Simulation summary

[r²SCAN] Sr₂AgGa₃ [Fmmm]: a-axis lattice constant = 8.659 Å, b = 9.080 Å, cell parameter along the c axis = 15.68 Å
[BEEF-vdW] NbZn₇Se₈ [Cm], close pair (remark: doubtful: it includes the strain energy of another functional's geometry): pair association energy (negative favors association) = -0.500 eV
[r²SCAN+rVV10] CsRbMn2Br6 [P-6m2] (remark: not the ground state): cell volume per atom = 31.2 Å^3/atom
[HSEsol] CsPb2F5 [I4/mmm], (100) surface, 11.8 Å film (remark: doubtful: the cell's symmetry or starting geometry may have kept it from a lower structure): theoretical minimum direct band gap = 4.644 eV
[GGA-PBEsol] LaPtSbO6 [P312], (11-20) surface, 10.5 Å film: surface energy σ = 1.49 J/m²
[r²SCAN] HfNb₂Sb [Cmcm], (001) face, 3.6 Å film: density of states within about 0.2 eV of the Fermi energy = 1.142 states/eV per atom
[rVV10] GeSeTe [C2/m]: density of states within about 0.2 eV of the Fermi energy = 0.418 states/eV per atom
[HSE] YIr2B2 [Fddd], (010) surface, 6.9 Å film (remark: doubtful: it includes the strain energy of another functional's geometry): surface energy σ = 2.09 J/m²
[GGA-PBEsol] cobaltous oxide [P6₃mc] (remark: not the ground state): net magnetization = 0.57 μB/atom
[PET-OMat-S (machine-learned potential)] IrAgPtNiAl4 [Amm2]: bulk modulus B = 143 GPa
[HSE] ordered Sc₀.₅In₀.₅N [P3m1], (11-20) face, 8.9 Å film: average nearest-neighbor distance ⟨d_NN⟩ = 2.068 Å, film thickness measured between the outermost atomic centers = 7.210 Å, min. internuclear distance = 1.947 Å
[HSE] V₆AlSn [Pm-3], indium atom occupying an aluminum lattice site, 1 in 4: density of states within about 0.4 eV of the Fermi energy = 0.808 states/eV per atom
[r²SCAN+rVV10] Sr₄PbSe₅ [I4/m], (100) face, 9.8 Å film: conduction band minimum below the vacuum level = 2.05 eV
[GGA-PBEsol] CrMn2Al [P4/mmm], Ga substituting for Al, 12.5% Ga: density of states within about 0.4 eV of the Fermi energy = 0.909 states/eV per atom, spin polarization near E_F = -41.26 %, total magnetic moment per cell = 6.588 μ_B, largest local magnetic moment (spin contribution) = 0.720 μ_B
[GGA-PBEsol] Zr4BTe4 [C2/m], (010) surface, 7.5 Å film: density of states within about 0.2 eV of the Fermi energy = 0.389 states/eV per atom
[r²SCAN+SOC] LaMnAl3 [Pm-3m], neutral N interstitial, 40-atom cell, from the pure elements: formation energy E_f = -0.80 eV
[r²SCAN] Al7As3Sb4 [R3m], neutral Sb-on-As antisite (site 3 of 3), 42-atom cell: average outward displacement of the defect's nearest neighbors = 0.141 Å, maximum host-atom displacement Δr_max = 0.174 Å
[HSE] In2STe2 [Cm], neutral S vacancy, 35-atom cell, from the pure elements: formation energy E_f = 1.27 eV
[optB88-vdW] TaVB₄ [P6/mmm], (11-20) face, 7.6 Å film (remark: doubtful: it includes the strain energy of another functional's geometry): surface energy σ = 2.87 J/m²
[HSE] 211 MAX phase vanadium aluminium carbide, molybdenum atom occupying an aluminum lattice site, 1 in 8: density of states within about 0.4 eV of the Fermi energy = 0.424 states/eV per atom
[GGA-PBEsol] Na₅InO₄ [Pmmn], (010) face, 15.2 Å film: surface energy σ = 0.72 J/m²
[r²SCAN] La₂Ru₂Al [Immm]: theoretical band gap E_g = 0.00 eV
[PET-OMAD-S (machine-learned potential)] HfTa4Nb2C7 [C2/m], neutral C vacancy (next to 2 Nb and 4 Ta), 28-atom cell, from the pure elements: formation energy E_f = 0.46 eV
[GGA-PBEsol] NaFeP [P4/nmm], (101) surface, 6.5 Å film: density of states within about 0.2 eV of the Fermi energy = 0.605 states/eV per atom, spin polarization near E_F = -54.73 %, largest local magnetic moment (spin contribution) = 1.588 μ_B